First-principles data

[DFT (r2SCAN)] Hf2PtS3Se3, sheet: valence band maximum below the vacuum level = 6.0 eV
[DFT (r2SCAN)] WCo5 (P-62m), Ta(W) defect, 1 in 6: average DOS within approximately ±0.4 eV of the Fermi level = 0.969 states/eV per atom, spin polarization near the Fermi level = -37.49 %, total spin moment m_s of the cell = 38.42 Bohr magnetons, maximum spin magnetic moment on a single atom = 1.571 Bohr magnetons
[DFT (PBEsol)] karrooite (MgTi2O5), Ga(Mg) defect, 25% Ga: theoretical maximum bandgap in the neighbourhood of the Fermi energy = 2.982 eV, theoretical energy separation between the highest filled and lowest empty states = 0.000 eV [lab value: undoped MgTi2O5 (Cmcm): band gap 3.6 eV (298 K)]
[DFT (r2SCAN)] Ta5W4Pd (P4/mmm): average DOS within approximately ±0.2 eV of the Fermi level = 0.729 states/eV per atom
[hybrid DFT (HSE06)] V6RuCo (Pm-3), Ir(Co) defect, 1 in 4: substitutional energy = -2.4 eV
[DFT-LDA] HgZn3S4 (Pm), Se substituting for S (site 3 of 4), 1 in 16: theoretical maximum bandgap in the neighbourhood of the Fermi energy = 0.880 eV, theoretical energy separation between the highest filled and lowest empty states = 0.880 eV
[r2SCAN+rVV10] LaYNi2Ge4 (C2), Sb substituting for Ge (site 1 of 4), 1 in 16: substitutional energy = 0.4 eV
[DFT (r2SCAN)] Pt2Au19Cu14 (R-3), far pair: average DOS within approximately ±0.4 eV of the Fermi level = 0.295 states/eV per atom